DFT results

| formula | symmetry | theory | λ at the reflectance dip [nm] | reflectance at the dip [%] |
|---|---|---|---|---|
| CsCl-type uranium monoarsenide | - | r2SCAN meta-GGA | 400 | 40 |
| La6Co2Pd | P-31m | r²SCAN+rVV10 | 570 | 50 |
| LaPtP | P63/mmc | r2SCAN meta-GGA | 510 | 34 |
| ordered Mg<sub>3</sub>In<sub>0.25</sub>Ga<sub>0.75</sub> | P4/mmm, #123 | r2SCAN meta-GGA | 510 | 78 |
| Ba<sub>2</sub>Rh<sub>3</sub>IrGe<sub>4</sub> | P-4m2, #115 | r2SCAN meta-GGA | 430 | 41 |
| Ra<sub>2</sub>PtScO<sub>6</sub> | Fm-3m, #225 | r2SCAN meta-GGA | 680 | 10 |
| TiAgZn<sub>4</sub> | P6/mmm, #191 | r2SCAN meta-GGA | 480 | 39 |
| YSc<sub>5</sub>Ir<sub>6</sub> | Cmmm, #65 | r2SCAN meta-GGA | 420 | 29 |
| Zr<sub>3</sub>Rh | P4/mmm, #123 | r2SCAN meta-GGA | 410 | 46 |
| Zr<sub>3</sub>N<sub>2</sub> | P-3m1, #164 | r2SCAN meta-GGA | 660 | 53 |
| Mn<sub>2</sub>VGa | P4/mmm, #123 | r2SCAN meta-GGA | 550 | 48 |
| ordered Nb<sub>2</sub>Sn<sub>0.5</sub>Si<sub>0.5</sub>C | P-6m2, #187 | r2SCAN meta-GGA | 460 | 46 |